Calculated properties

Crystal, Symmetry, Case, Functional, Remark, Result
V3CN2, Ima2, on the lattice of Ta3CN2, PBEsol, -, resistivity at 300 K 72.7 μΩ cm
rock-salt ZnTe, Fm-3m, -, r2SCAN, -, density of states within about 0.2 eV of the Fermi level 0.471 states/eV per atom; mean Fermi velocity 6.006 10⁵ m/s
Ir3Zn, Pmmm, -, PBEsol, -, volume 13.9 Å³ per atom
monoclinic ordered W₀.₇₅Mo₀.₂₅SO, Pm, uniaxial strain ε = -2% along [100], r²SCAN+rVV10, -, calculated smallest direct gap 1.273 eV
orthorhombic Ba₃La, Cmmm, -, HSE06, -, elastic Debye temperature 115.0 K
CaIr2C2, Fddd, -, r2SCAN, -, density 10.65 g/cm³; mean distance to the nearest neighbour 2.158 Å; lattice constant a 6.372 Å; lattice constant b 9.298 Å; lattice constant c 9.441 Å; mean distance from the Ir site to its 4 nearest neighbours 2.083 Å
Co3N, P6322, "-2.25% biaxial strain in the (11-20) plane, other dimensions held", AM05, -, density of states within about 0.2 eV of the Fermi level 1.213 states/eV per atom; spin polarisation near the Fermi level -34.71 %; largest spin moment on one atom 0.739 μB
cubic Cd₂ScZn, F4̄3m, -, PBEsol, without LO-TO splitting, highest zone-center phonon frequency 205 cm⁻¹
ZrSe2S6, C2/m, -, rVV10, -, lowest optical phonon at the zone centre (negative if imaginary) -86.02 cm⁻¹
Zr2HfS2Se4, P3m1, -, rVV10, -, hole mass (harmonic mean over directions) 0.268 m_e; shear modulus (Hill average) 23.18 GPa; Young's modulus (Hill average) 57.47 GPa; elastic constant C11 115.7 GPa; elastic constant C12 25.24 GPa
LuCoH6, R-3m, +0.75% biaxial strain in the (0001) plane, r2SCAN, -, lowest optical phonon at the zone centre (negative if imaginary) 65.12 cm⁻¹; mean electronic relative permittivity 7.290; long-wavelength refractive index (mean over directions) 2.700; birefringence (extraordinary less ordinary index) 0.135
tetragonal RuNi₄Al₅, P4/mmm, -, SOGGA, -, volume 12.0 Å³ per atom